First-principles data

Crystal & Symmetry & Case & Method & Remark & Result \\
\hline
SiSe2F5 & C2/m & +1.5% shear strain between [100] and [010] & r2SCAN+SOC & - & electronic DOS in a window of about ±0.2 eV centered on the Fermi energy 0.111 states/eV per atom \\
Ga1 Ni1 P1 & F-43m, #216 & keeping the NiAlP lattice & HSE06 & - & electronic DOS in a window of about ±0.2 eV centered on the Fermi energy 0.196 states/eV per atom; largest on-site spin moment 0.000 μ_B \\
Co2 Ge1 Li1 & Fm-3m, #225 & - & WC & - & electronic DOS in a window of about ±0.2 eV centered on the Fermi energy 0.613 states/eV per atom; Fermi-surface average of vF 3.650 10⁵ m/s \\
NiAs-type AlAs & - & - & PBEsol & - & electronic DOS in a window of about ±0.2 eV centered on the Fermi energy 0.208 states/eV per atom; Fermi-surface average of vF 6.650 10⁵ m/s \\
Cu2 Mo1 Ni1 & P4/mmm, #123 & - & PBEsol & - & electronic DOS in a window of about ±0.2 eV centered on the Fermi energy 1.580 states/eV per atom; Fermi-surface average of vF 2.354 10⁵ m/s; C11 245.2 GPa; C12 248.7 GPa; C13 153.8 GPa; C33 258.9 GPa \\
Hf1 Mg1 Pd2 & P4/mmm, #123 & - & HSEsol & - & electronic DOS in a window of about ±0.2 eV centered on the Fermi energy 0.408 states/eV per atom; Fermi-surface average of vF 7.878 10⁵ m/s \\
Co1 Ga5 Hf1 & P4/mmm, #123 & - & LDA & - & electronic DOS in a window of about ±0.2 eV centered on the Fermi energy 0.366 states/eV per atom \\
L12 TiIr3 & Pm-3m & +1% biaxial strain in the (111) plane & r2SCAN & - & electronic DOS in a window of about ±0.2 eV centered on the Fermi energy 0.667 states/eV per atom; Fermi-surface average of vF 4.804 10⁵ m/s; strain energy Es 6.346 meV atom⁻¹; mean in-plane stress (negative in compression) 6.897 GPa \\
Cu1 V2 Zn1 & P4mm, #99 & - & AM05 & - & electronic DOS in a window of about ±0.2 eV centered on the Fermi energy 0.978 states/eV per atom; Fermi-surface average of vF 3.274 10⁵ m/s \\
Pb1 Se1 Te2 Zn2 & P3m1, #156 & - & LDA & - & electronic DOS in a window of about ±0.2 eV centered on the Fermi energy 0.185 states/eV per atom \\
Mo4 Nb1 V1 & Cmmm, #65 & - & r2SCAN & - & electronic DOS in a window of about ±0.2 eV centered on the Fermi energy 0.475 states/eV per atom; intraband plasma frequency ωp (isotropic average) 6.796 eV; product of resistivity and electron mean free path, averaged over directions 8.851 10⁻¹⁶ Ω m² \\
Al5N2AsSb2 & Cm & - & SCAN+rVV10 & - & electronic DOS in a window of about ±0.2 eV centered on the Fermi energy 0.105 states/eV per atom \\
Br3 O1 W1 & C2/m, #12 & uniaxial [100] strain of +2%, laterally clamped & r2SCAN+rVV10 & - & electronic DOS in a window of about ±0.2 eV centered on the Fermi energy 0.891 states/eV per atom \\
P1 Pt3 Y1 & P4mm, #99 & -2% biaxial strain parallel to (001) & PBEsol & - & electronic DOS in a window of about ±0.2 eV centered on the Fermi energy 0.393 states/eV per atom; strain energy Es 13.55 meV atom⁻¹; mean in-plane stress (negative in compression) -6.621 GPa \\
Al1 Ta1 & Cmcm, #63 & - & MS0 & - & electronic DOS in a window of about ±0.2 eV centered on the Fermi energy 0.446 states/eV per atom; Fermi-surface average of vF 5.218 10⁵ m/s \\
In3 La4 Pt1 & Pmm2, #25 & keeping the La4NiIn3 lattice & r2SCAN+rVV10 & - & electronic DOS in a window of about ±0.2 eV centered on the Fermi energy 0.804 states/eV per atom \\
Co4 Mo1 Zr1 & F-43m, #216 & - & r2SCAN & - & electronic DOS in a window of about ±0.2 eV centered on the Fermi energy 1.598 states/eV per atom; intraband plasma frequency ωp (isotropic average) 3.068 eV; product of resistivity and electron mean free path, averaged over directions 10.21 10⁻¹⁶ Ω m² \\
Al2 Mo1 Pt1 & P4/mmm, #123 & - & TM & - & electronic DOS in a window of about ±0.2 eV centered on the Fermi energy 0.660 states/eV per atom; Fermi-surface average of vF 3.595 10⁵ m/s \\
Co1 In1 & Pm-3m, #221 & - & PBEsol+SOC & - & electronic DOS in a window of about ±0.2 eV centered on the Fermi energy 0.710 states/eV per atom; largest on-site spin moment 0.464 μ_B; highest atom-resolved orbital moment mL in absolute value 0.028 μ_B \\
Ni2AuCu & P4/mmm & - & r2SCAN+SOC & - & electronic DOS in a window of about ±0.2 eV centered on the Fermi energy 0.874 states/eV per atom; largest on-site spin moment 0.564 μ_B; highest atom-resolved orbital moment mL in absolute value 0.036 μ_B \\
ZrPt2S2Se4 & P3m1 & +4.5% shear strain between [11-20] and [1-100] & LDA & - & electronic DOS in a window of about ±0.2 eV centered on the Fermi energy 0.136 states/eV per atom \\
As2 Ni1 Sr1 Ti1 & I-4m2, #119 & - & r2SCAN-L & - & electronic DOS in a window of about ±0.2 eV centered on the Fermi energy 0.210 states/eV per atom \\
Al1 In1 Sc4 & P-6m2, #187 & [0001]–[1-100] shear strain: +4.5% & BEEF-vdW & - & electronic DOS in a window of about ±0.2 eV centered on the Fermi energy 1.395 states/eV per atom; strain energy Es 6.223 meV atom⁻¹; shear stress τ 1.982 GPa \\
Al1 Mg3 & Pm-3m, #221 & - & r2SCAN & - & electronic DOS in a window of about ±0.2 eV centered on the Fermi energy 0.379 states/eV per atom; intraband plasma frequency ωp (isotropic average) 7.860 eV; product of resistivity and electron mean free path, averaged over directions 9.285 10⁻¹⁶ Ω m² \\
Co1 Ge2 Hf1 & P4/nmm, #129 & +3% biaxial strain parallel to (110) & LDA & - & electronic DOS in a window of about ±0.2 eV centered on the Fermi energy 0.541 states/eV per atom \\
Au2 In4 Ni1 & R-3m, #166 & - & PBEsol & - & electronic DOS in a window of about ±0.2 eV centered on the Fermi energy 0.412 states/eV per atom; polycrystalline shear modulus in the Voigt-Reuss-Hill approximation 22.22 GPa; VRH Young's modulus 61.35 GPa; C11 103.5 GPa; C12 75.26 GPa; C13 70.70 GPa \\
Au1 Ti1 V2 & F-43m, #216 & keeping the TiV2Ir lattice & WC & - & electronic DOS in a window of about ±0.2 eV centered on the Fermi energy 1.199 states/eV per atom; Fermi-surface average of vF 2.308 10⁵ m/s \\
Ir1 Nb1 Ti2 & P42/mmc, #131 & - & r2SCAN+SOC & - & electronic DOS in a window of about ±0.2 eV centered on the Fermi energy 1.042 states/eV per atom \\
rocksalt ScSe & Fm-3m, #225 & +1.5% biaxial strain parallel to (110) & r2SCAN & - & electronic DOS in a window of about ±0.2 eV centered on the Fermi energy 0.618 states/eV per atom; Fermi-surface average of vF 6.459 10⁵ m/s; strain energy Es 4.566 meV atom⁻¹; mean in-plane stress (negative in compression) 2.268 GPa \\
Ca1 Cr1 F6 & R-3m, #166 & - & r2SCAN & doubtful: the run may have ended in a false, metastable or unconverged electronic or spin state & electronic DOS in a window of about ±0.2 eV centered on the Fermi energy 0.562 states/eV per atom \\
Ni2 Te1 & Cmcm, #63 & - & rMS-RPBEl & - & electronic DOS in a window of about ±0.2 eV centered on the Fermi energy 1.071 states/eV per atom \\
Cu2 Ni1 Sr1 & R3m, #160 & - & TASK & - & electronic DOS in a window of about ±0.2 eV centered on the Fermi energy 0.430 states/eV per atom; Fermi-surface average of vF 5.854 10⁵ m/s \\